crystal, symmetry, method, remark, result
quadruple perovskite TmCu₃Mn₄O₁₂, -, r2SCAN+U, -, Tm 5d PDOS at EF (states/eV/Tm atom) 0.005; Cu 3d PDOS at EF (states/eV/Cu atom) 0.051; Mn 3d PDOS at EF (states/eV/Mn atom) 0.39; O 2p PDOS at EF (states/eV/O atom) 0.074
Mn₂NbSi, "Fm3̄m, No. 225", DFT-r2SCAN, -, unscreened plasma energy of the conduction electrons 3.40 eV; lowest volume plasmon energy Ep 19.31 eV; αs (opaque sample) 48 %; luminous transmittance T_lum for a 10 nm thin film 21 %; average interband contribution to Im(ε) in the 800–2500 nm range 31
MgZnMn4S8, I-4m2, DFT-HSE06, -, computed energy gap 0.00 eV
BaAg3Sb2, C2/m, DFT-HSE06, -, computed energy gap 0.00 eV
MgPtSc2O6, R-3, DFT-r2SCAN, -, CBM effective mass 3.20 m0
NiRhSn2, Pmc21, DFT-r2SCAN, -, intensity reflection coefficient at 450 nm 49 %; intensity reflection coefficient at 550 nm 52 %; intensity reflection coefficient at 633 nm 56 %; intensity reflection coefficient at 650 nm 57 %
Na₇Al₃O₈, "P1̄, No. 2", DFT-HSE06, -, computed energy gap 4.51 eV
Ba6PtAs2, C2/m, r2SCAN+rVV10, "metallic, and in good metals electrons carry most of the heat", K/G 2.44; longitudinal wave speed cL 2.22 km s⁻¹; shear sound velocity 1.15 km s⁻¹; Debye-averaged speed of sound 1.28 km s⁻¹; T_Debye 104 K; κ_min 0.19 W m⁻¹ K⁻¹
Li₂PtH₄, "I4/mmm, No. 139", DFT-r2SCAN, -, me* (∥ ab) 0.32 m0; effective mass of electrons along the crystallographic c axis 0.59 m0
CaPbHgO₄, "P2/m, No. 10", DFT-r2SCAN, -, heat of formation -1.48 eV per atom
AuIrBr₄, "C2/c, No. 15", r2SCAN+rVV10, -, E above hull 83 meV atom⁻¹; cohesive energy 3.10 eV per atom; calculated density 6.30 g/cm³; ΔEf with SOC -0.199 eV per atom
Mg₂InAl, "I4/mmm, No. 139", DFT-r2SCAN, -, intensity reflection coefficient at 450 nm 87 %; intensity reflection coefficient at 550 nm 83 %; intensity reflection coefficient at 633 nm 82 %; intensity reflection coefficient at 650 nm 81 %
RaZn(CO₃)F₂, "P6₃/m, No. 176", r2SCAN shifted to the HSE06 gap, -, refractive index extrapolated to infinite wavelength 1.65; electronic part of the relative permittivity (εel) 2.73; real part of the complex refractive index at 589 nm 1.66; double refraction at long wavelengths 0.091; birefringence Δn at 589 nm 0.096; Vd 76
C₁₇H₁₈O₄S, "P2₁, No. 4", r2SCAN+rVV10 shifted to the HSE06 gap, -, refractive index extrapolated to infinite wavelength 1.73; electronic part of the relative permittivity (εel) 2.99; real part of the complex refractive index at 589 nm 1.76; double refraction at long wavelengths 0.190; birefringence Δn at 589 nm 0.216; Vd 27
Na₃CrNp₂N₆, "C2/m, No. 12", DFT-r2SCAN, -, CBM effective mass 4.70 m0
Ti₂Pd₅Cu, "I4/mmm, No. 139", r2SCAN+SOC, -, magnetocrystalline anisotropy constant 0.044 MJ/m³; magnetocrystalline anisotropy energy 0.016 meV per magnetic atom